Al5GaP5As (P1) / hybrid DFT (HSE06) / average distance between Al and its 4 nearest neighbours 2.386 Å